compound & space group & case & theory & remark & result \\
\hline
Cu2LuSi2 & I4/mmm & relaxed using the r2SCAN functional & GGA-PBEsol & - & ballistic-limit conductance per cross-sectional area, current crossing the (001) plane 0.430 ×10¹⁵ S/m²; ballistic-limit conductance per cross-sectional area, current crossing the (100) plane 0.440 ×10¹⁵ S/m²; ballistic-limit conductance per cross-sectional area, current crossing the (110) plane 0.423 ×10¹⁵ S/m²; ballistic-limit conductance per cross-sectional area, current crossing the (101) plane 0.443 ×10¹⁵ S/m²; ballistic-limit conductance per cross-sectional area, current crossing the (111) plane 0.424 ×10¹⁵ S/m² \\
MgAu2Ga & P63/mmc & - & RPBE & not checked against measurements & ballistic-limit conductance per cross-sectional area, current crossing the (0001) plane 0.319 ×10¹⁵ S/m²; ballistic-limit conductance per cross-sectional area, current crossing the (10-10) plane 0.594 ×10¹⁵ S/m²; ballistic-limit conductance per cross-sectional area, current crossing the (11-20) plane 0.571 ×10¹⁵ S/m²; ballistic-limit conductance per cross-sectional area, current crossing the (10-11) plane 0.562 ×10¹⁵ S/m²; orientation-averaged ballistic conductance per unit area 0.509 ×10¹⁵ S/m² \\
PtSc2 & Pnma & crystal structure from r2SCAN, cell edges b, a, c in order of increasing length & GGA-PBEsol & - & ballistic-limit conductance per cross-sectional area, current crossing the (111) plane 0.387 ×10¹⁵ S/m² \\
B33 HfPt & Cmcm & r2SCAN structure, axes a < c < b & r2SCAN + SOC & the lattice has imaginary phonons at 295 K in one or more functionals & ballistic-limit conductance per cross-sectional area, current crossing the (111) plane 0.476 ×10¹⁵ S/m² \\
phi-In2Ag & - & - & HSE06 & not checked against measurements & ballistic-limit conductance per cross-sectional area, current crossing the (001) plane 0.824 ×10¹⁵ S/m²; ballistic-limit conductance per cross-sectional area, current crossing the (100) plane 0.809 ×10¹⁵ S/m²; ballistic-limit conductance per cross-sectional area, current crossing the (110) plane 0.745 ×10¹⁵ S/m²; ballistic-limit conductance per cross-sectional area, current crossing the (101) plane 0.786 ×10¹⁵ S/m²; ballistic-limit conductance per cross-sectional area, current crossing the (111) plane 0.802 ×10¹⁵ S/m²; orientation-averaged ballistic conductance per unit area 0.795 ×10¹⁵ S/m² \\
L12 Cu3Pd & Pm-3m & relaxed using the r2SCAN functional & r2SCAN + SOC & - & ballistic-limit conductance per cross-sectional area, current crossing the (001) plane 0.863 ×10¹⁵ S/m²; ballistic-limit conductance per cross-sectional area, current crossing the (110) plane 0.933 ×10¹⁵ S/m²; ballistic-limit conductance per cross-sectional area, current crossing the (111) plane 0.911 ×10¹⁵ S/m² \\
Ru2B3 & P6_3/mmc & relaxed using the r2SCAN functional & HSE06 & - & ballistic-limit conductance per cross-sectional area, current crossing the (0001) plane 0.351 ×10¹⁵ S/m²; ballistic-limit conductance per cross-sectional area, current crossing the (10-10) plane 0.508 ×10¹⁵ S/m²; ballistic-limit conductance per cross-sectional area, current crossing the (11-20) plane 0.539 ×10¹⁵ S/m²; ballistic-limit conductance per cross-sectional area, current crossing the (10-11) plane 0.521 ×10¹⁵ S/m² \\
AlYSi & Cmcm & r²SCAN geometry, a < c < b setting & r²SCAN & - & ballistic-limit conductance per cross-sectional area, current crossing the (111) plane 0.435 ×10¹⁵ S/m² \\
HfPtSi & Pnma & r2SCAN structure, axes b < a < c & r²SCAN & its Fermi surface is small, so slight doping could change this greatly & ballistic-limit conductance per cross-sectional area, current crossing the (111) plane 0.0539 ×10¹⁵ S/m² \\
Sm-type elemental lithium & - & - & TASK & not checked against measurements & ballistic-limit conductance per cross-sectional area, current crossing the (0001) plane 0.787 ×10¹⁵ S/m²; ballistic-limit conductance per cross-sectional area, current crossing the (10-10) plane 0.759 ×10¹⁵ S/m²; ballistic-limit conductance per cross-sectional area, current crossing the (11-20) plane 0.781 ×10¹⁵ S/m²; ballistic-limit conductance per cross-sectional area, current crossing the (10-11) plane 0.759 ×10¹⁵ S/m²; orientation-averaged ballistic conductance per unit area 0.764 ×10¹⁵ S/m² \\
Ir3Y2Ge5 & Ibam & r2SCAN-relaxed structure, c < a < b & r2SCAN + SOC & - & ballistic-limit conductance per cross-sectional area, current crossing the (001) plane 0.193 ×10¹⁵ S/m²; ballistic-limit conductance per cross-sectional area, current crossing the (100) plane 0.199 ×10¹⁵ S/m²; ballistic-limit conductance per cross-sectional area, current crossing the (010) plane 0.192 ×10¹⁵ S/m²; ballistic-limit conductance per cross-sectional area, current crossing the (110) plane 0.208 ×10¹⁵ S/m²; ballistic-limit conductance per cross-sectional area, current crossing the (101) plane 0.196 ×10¹⁵ S/m²; ballistic-limit conductance per cross-sectional area, current crossing the (011) plane 0.198 ×10¹⁵ S/m² \\
L12 AgPt3 & Pm-3m & - & TASK & not checked against measurements & ballistic-limit conductance per cross-sectional area, current crossing the (001) plane 1.07 ×10¹⁵ S/m²; ballistic-limit conductance per cross-sectional area, current crossing the (110) plane 1.07 ×10¹⁵ S/m²; ballistic-limit conductance per cross-sectional area, current crossing the (111) plane 1.04 ×10¹⁵ S/m²; orientation-averaged ballistic conductance per unit area 1.07 ×10¹⁵ S/m² \\
primitive tetragonal Rh4YB4 & - & relaxed using the r2SCAN functional & r²SCAN & - & ballistic-limit conductance per cross-sectional area, current crossing the (001) plane 0.435 ×10¹⁵ S/m²; ballistic-limit conductance per cross-sectional area, current crossing the (100) plane 0.577 ×10¹⁵ S/m²; ballistic-limit conductance per cross-sectional area, current crossing the (110) plane 0.547 ×10¹⁵ S/m²; ballistic-limit conductance per cross-sectional area, current crossing the (101) plane 0.572 ×10¹⁵ S/m²; ballistic-limit conductance per cross-sectional area, current crossing the (111) plane 0.562 ×10¹⁵ S/m² \\
SnNiY & Pnma & crystal structure from r2SCAN, cell edges b, a, c in order of increasing length & r²SCAN & - & ballistic-limit conductance per cross-sectional area, current crossing the (111) plane 0.475 ×10¹⁵ S/m² \\
Heusler InNi2Mg & - & - & r2SCAN + SOC & not checked against measurements & ballistic-limit conductance per cross-sectional area, current crossing the (001) plane 0.952 ×10¹⁵ S/m²; ballistic-limit conductance per cross-sectional area, current crossing the (110) plane 0.976 ×10¹⁵ S/m²; ballistic-limit conductance per cross-sectional area, current crossing the (111) plane 1.02 ×10¹⁵ S/m²; orientation-averaged ballistic conductance per unit area 0.981 ×10¹⁵ S/m² \\
Pd3As & I-4 & relaxed using the r2SCAN functional & r2SCAN + SOC & - & ballistic-limit conductance per cross-sectional area, current crossing the (001) plane 0.388 ×10¹⁵ S/m²; ballistic-limit conductance per cross-sectional area, current crossing the (100) plane 0.240 ×10¹⁵ S/m²; ballistic-limit conductance per cross-sectional area, current crossing the (110) plane 0.244 ×10¹⁵ S/m²; ballistic-limit conductance per cross-sectional area, current crossing the (101) plane 0.369 ×10¹⁵ S/m²; ballistic-limit conductance per cross-sectional area, current crossing the (111) plane 0.354 ×10¹⁵ S/m² \\
orthorhombic ruthenium diboride & - & r²SCAN geometry, a < c < b setting & r²SCAN & - & ballistic-limit conductance per cross-sectional area, current crossing the (001) plane 0.307 ×10¹⁵ S/m²; ballistic-limit conductance per cross-sectional area, current crossing the (100) plane 0.322 ×10¹⁵ S/m²; ballistic-limit conductance per cross-sectional area, current crossing the (010) plane 0.479 ×10¹⁵ S/m²; ballistic-limit conductance per cross-sectional area, current crossing the (110) plane 0.352 ×10¹⁵ S/m²; ballistic-limit conductance per cross-sectional area, current crossing the (101) plane 0.330 ×10¹⁵ S/m²; ballistic-limit conductance per cross-sectional area, current crossing the (011) plane 0.405 ×10¹⁵ S/m² \\
rock-salt LaSe & Fm-3m & r2SCAN structure & r²SCAN & without dispersion, so weakly bound layers or chains may lie too far apart & ballistic-limit conductance per cross-sectional area, current crossing the (001) plane 0.586 ×10¹⁵ S/m²; ballistic-limit conductance per cross-sectional area, current crossing the (110) plane 0.615 ×10¹⁵ S/m²; ballistic-limit conductance per cross-sectional area, current crossing the (111) plane 0.626 ×10¹⁵ S/m² \\
RuAl6 & Cmcm & r2SCAN structure, axes b < a < c & r2SCAN + SOC & - & ballistic-limit conductance per cross-sectional area, current crossing the (111) plane 0.315 ×10¹⁵ S/m² \\
half-Heusler NiMgSb & - & - & r²SCAN & not checked against measurements & ballistic-limit conductance per cross-sectional area, current crossing the (001) plane 0.709 ×10¹⁵ S/m²; ballistic-limit conductance per cross-sectional area, current crossing the (110) plane 0.697 ×10¹⁵ S/m²; ballistic-limit conductance per cross-sectional area, current crossing the (111) plane 0.738 ×10¹⁵ S/m²; orientation-averaged ballistic conductance per unit area 0.716 ×10¹⁵ S/m² \\
Rh7La2 & R-3m & relaxed using the r2SCAN functional & GGA-PBEsol & - & ballistic-limit conductance per cross-sectional area, current crossing the (0001) plane 0.381 ×10¹⁵ S/m²; ballistic-limit conductance per cross-sectional area, current crossing the (10-10) plane 0.600 ×10¹⁵ S/m²; ballistic-limit conductance per cross-sectional area, current crossing the (11-20) plane 0.615 ×10¹⁵ S/m²; ballistic-limit conductance per cross-sectional area, current crossing the (10-11) plane 0.598 ×10¹⁵ S/m² \\
Ni2CaGe2 & I4/mmm & relaxed using the r2SCAN functional & LAK & - & ballistic-limit conductance per cross-sectional area, current crossing the (001) plane 0.632 ×10¹⁵ S/m²; ballistic-limit conductance per cross-sectional area, current crossing the (100) plane 0.800 ×10¹⁵ S/m²; ballistic-limit conductance per cross-sectional area, current crossing the (110) plane 0.774 ×10¹⁵ S/m²; ballistic-limit conductance per cross-sectional area, current crossing the (101) plane 0.803 ×10¹⁵ S/m²; ballistic-limit conductance per cross-sectional area, current crossing the (111) plane 0.785 ×10¹⁵ S/m² \\
Sc3P2 & Pnma & crystal structure from r2SCAN, cell edges b, a, c in order of increasing length & r²SCAN & - & ballistic-limit conductance per cross-sectional area, current crossing the (001) plane 0.153 ×10¹⁵ S/m²; ballistic-limit conductance per cross-sectional area, current crossing the (100) plane 0.164 ×10¹⁵ S/m²; ballistic-limit conductance per cross-sectional area, current crossing the (010) plane 0.357 ×10¹⁵ S/m²; ballistic-limit conductance per cross-sectional area, current crossing the (110) plane 0.326 ×10¹⁵ S/m²; ballistic-limit conductance per cross-sectional area, current crossing the (101) plane 0.171 ×10¹⁵ S/m²; ballistic-limit conductance per cross-sectional area, current crossing the (011) plane 0.348 ×10¹⁵ S/m² \\
In4NiCa & Cmcm & r²SCAN geometry, a < c < b setting & LAK & - & ballistic-limit conductance per cross-sectional area, current crossing the (001) plane 0.442 ×10¹⁵ S/m²; ballistic-limit conductance per cross-sectional area, current crossing the (100) plane 0.544 ×10¹⁵ S/m²; ballistic-limit conductance per cross-sectional area, current crossing the (010) plane 0.355 ×10¹⁵ S/m²; ballistic-limit conductance per cross-sectional area, current crossing the (110) plane 0.537 ×10¹⁵ S/m²; ballistic-limit conductance per cross-sectional area, current crossing the (101) plane 0.524 ×10¹⁵ S/m²; ballistic-limit conductance per cross-sectional area, current crossing the (011) plane 0.446 ×10¹⁵ S/m² \\
PdHf2H2 & I4/mmm & relaxed using the r2SCAN functional & r2SCAN + SOC & - & ballistic-limit conductance per cross-sectional area, current crossing the (001) plane 0.801 ×10¹⁵ S/m²; ballistic-limit conductance per cross-sectional area, current crossing the (100) plane 0.833 ×10¹⁵ S/m²; ballistic-limit conductance per cross-sectional area, current crossing the (110) plane 0.806 ×10¹⁵ S/m²; ballistic-limit conductance per cross-sectional area, current crossing the (101) plane 0.842 ×10¹⁵ S/m²; ballistic-limit conductance per cross-sectional area, current crossing the (111) plane 0.819 ×10¹⁵ S/m² \\
MoIr3 & P63/mmc & r2SCAN structure & LAK & - & ballistic-limit conductance per cross-sectional area, current crossing the (0001) plane 0.762 ×10¹⁵ S/m²; ballistic-limit conductance per cross-sectional area, current crossing the (10-10) plane 0.752 ×10¹⁵ S/m²; ballistic-limit conductance per cross-sectional area, current crossing the (11-20) plane 0.747 ×10¹⁵ S/m²; ballistic-limit conductance per cross-sectional area, current crossing the (10-11) plane 0.845 ×10¹⁵ S/m² \\
PtCaGe & Pnma & crystal structure from r2SCAN, cell edges b, a, c in order of increasing length & r2SCAN + SOC & - & ballistic-limit conductance per cross-sectional area, current crossing the (111) plane 0.440 ×10¹⁵ S/m² \\
NiMoP & P-62m & relaxed using the r2SCAN functional & GGA-PBEsol & - & ballistic-limit conductance per cross-sectional area, current crossing the (0001) plane 0.445 ×10¹⁵ S/m²; ballistic-limit conductance per cross-sectional area, current crossing the (10-10) plane 0.463 ×10¹⁵ S/m²; ballistic-limit conductance per cross-sectional area, current crossing the (11-20) plane 0.463 ×10¹⁵ S/m²; ballistic-limit conductance per cross-sectional area, current crossing the (10-11) plane 0.459 ×10¹⁵ S/m² \\
Cu5Cs2Se4 & Cmcm & r²SCAN geometry, a < c < b setting & HSE06 & - & ballistic-limit conductance per cross-sectional area, current crossing the (111) plane 0.232 ×10¹⁵ S/m² \\
L12 Ir3Ta & Pm-3m & relaxed using the r2SCAN functional & GGA-PBEsol & - & ballistic-limit conductance per cross-sectional area, current crossing the (001) plane 0.591 ×10¹⁵ S/m²; ballistic-limit conductance per cross-sectional area, current crossing the (110) plane 0.560 ×10¹⁵ S/m²; ballistic-limit conductance per cross-sectional area, current crossing the (111) plane 0.572 ×10¹⁵ S/m² \\
Zn11Ca & I4_1/amd & relaxed using the r2SCAN functional & LAK & - & ballistic-limit conductance per cross-sectional area, current crossing the (001) plane 0.280 ×10¹⁵ S/m²; ballistic-limit conductance per cross-sectional area, current crossing the (100) plane 0.330 ×10¹⁵ S/m²; ballistic-limit conductance per cross-sectional area, current crossing the (110) plane 0.322 ×10¹⁵ S/m²; ballistic-limit conductance per cross-sectional area, current crossing the (101) plane 0.307 ×10¹⁵ S/m²; ballistic-limit conductance per cross-sectional area, current crossing the (111) plane 0.316 ×10¹⁵ S/m² \\
IrMo2B2 & Pnnm & r2SCAN-relaxed structure, c < a < b & LAK & - & ballistic-limit conductance per cross-sectional area, current crossing the (111) plane 0.480 ×10¹⁵ S/m² \\